First-principles data

Crystal, Symmetry, Functional, Remark, Net moment [μB/atom]
Sr4PdSe3, Pm-3m, r²SCAN+rVV10, -, 0.00
Ta12Re4CuS4, P-42m, DFT (r2SCAN), -, 0.00
PbTa2O7, C2/c, DFT (r2SCAN), -, 0.00
BaSc8Sn2Te8, Cmcm, DFT (r2SCAN), -, 0.00
Co(PO2Cl2)Cl·H2O, P21/c, r²SCAN+U+rVV10, -, 0.00
Na2Ba4Ca3MgB6N12, C2/m, DFT (r2SCAN), -, 0.00
Be2B5C5, P21/m, DFT (r2SCAN), -, 0.00
Sc2RhTe6, P-31m, r²SCAN+D4, -, 0.00
Sr7Ag24BeF48, P1, DFT (r2SCAN), the magnetic order is undecided, 0.00
La2IrBr2, P-3m1, DFT (r2SCAN), -, 0.00
LiBeVO4, I-4, r²SCAN+U, -, 0.00
Ta2Si3As, P3112, DFT (r2SCAN), -, 0.00
BaCaZrF8, C2/c, hybrid DFT (HSE06), -, 0.00
Sc2HgB3, P-3m1, DFT (r2SCAN), -, 0.00
Pd5Pb, C2/m, DFT (r2SCAN), -, 0.00
AgCdGaTe3, Cm, HSE06+D3, -, 0.00
BiCuCl4, P21/c, DFT (r2SCAN), -, 0.00
CaTc2O8, P-3m1, DFT (r2SCAN), -, 0.00
Cu6Au3Be2Zn4, Immm, DFT (r2SCAN), -, 0.00
NiW2O6, P42/mnm, DFT (r2SCAN), -, 0.00
La24MnPdCu22Bi32, I-4, r²SCAN+rVV10, the magnetic order is undecided, 0.06
SrSc2O4, Fd-3m, DFT (r2SCAN), -, 0.00
Li2SrGeTe4, I-42m, r²SCAN+rVV10, -, 0.00
CaLuGaO4, Pnma, hybrid DFT (HSE06), -, 0.00
PdTi5Si12O36, C2, r²SCANh, -, 0.00
Fe5Ni6Ga, P-3m1, DFT (r2SCAN), -, 1.51
Ca26ThC27Se9, P3m1, hybrid DFT (HSE06), -, 0.00
Cu3Al2Te5, Cmc21, DFT (r2SCAN), -, 0.00
LaY2AuO6, P-1, DFT (r2SCAN), -, 0.00
CsLi2Pt6In9, P4/nmm, DFT (r2SCAN), -, 0.00
Ba4Sr5Mn8GeO27, R-3m, DFT (r2SCAN), -, 0.00
Hf3AlC2, R-3m, DFT (r2SCAN), -, 0.00